Computed values

Q: What does GGA-PBEsol give for Sb_Zr in monoclinic zirconia [#14] (charge +1)?
A: The nearest-neighbor Sb–O distance is 1.99 Å, the radial force constant of the shortest Sb–O pair is 9.6 eV/Å², the distance between Sb and its 2nd closest neighboring O atom is 2.00 Å, the bond-stretching force constant between antimony and its 2nd closest oxygen atom is 9.0 eV/Å², the antimony–oxygen separation for the 3rd to 4th closest neighbouring oxygen atoms is 2.06 Å and the k_stretch(Sb–O) for the 3rd–4th nearest O is 6.2 eV/Å².